Simulation summary

Compound, Space group, Case, Method, Remark, Smallest-magnitude principal value of the ¹¹B hyperfine tensor [MHz], ¹¹B principal hyperfine component A2 (intermediate in magnitude) [MHz], ¹¹B principal hyperfine component Azz (largest in magnitude) [MHz], Core-polarization contribution to the ¹¹B isotropic hyperfine coupling constant [MHz]
BN, F-43m, "C on B's site next to interstitial H, charge +1, spin 1/2, about C3v symmetry, nucleus: B with 4 N at 1.53 to 1.57 Å, 3.0 Å from the atom with the most spin, mean of 3 alike", HSE06, in a test radical the isotropic part was over 25% off the all-electron value, -4.07, -6.88, -8.09, 0.54